Computed values

| compound | system | theory | remark | result |
|---|---|---|---|---|
| (101) surface of α-cristobalite SiO2 with 4.9 Q³ silanols/nm² | band of the rock of CH3 bonded to N (mixed with the bend of NH bonded to C and Hf; the lower in wavenumber of 2 such; one mode per cell) at the reacting site after the step O-HfCl3* + MeNH2 → O-HfCl2(NHMe)* + HCl (earlier: HfCl4 binds at O-H and loses Cl as HCl), 1.6 nm² per periodic cell | GGA-PBEsol | not checked against measurements; another conformer than in r2SCAN+rVV10; the product may have lower forms; rough, from few k-points | IR intensity per cell summed over both in-plane directions 75 km/mol |
| monoclinic hafnium dioxide | N dopant on an O site adjacent to a Sr dopant on a Hf site, charge +2, spin 1/2, on the O site with 3 Hf at a mean 2.08 Å, about C1 symmetry, nucleus: Sr with 7 O at 2.27 to 3.03 Å and 1 N at 2.99 Å, part of the defect, 2.99 Å from the atom with the most spin | HSE06 | the isotropic part lacks core polarization | ⁸⁷Sr principal hyperfine coupling constant of smallest magnitude 0.25 MHz; intermediate-magnitude principal value of the ⁸⁷Sr hyperfine tensor 0.52 MHz; largest-magnitude principal value of the ⁸⁷Sr hyperfine tensor 0.64 MHz |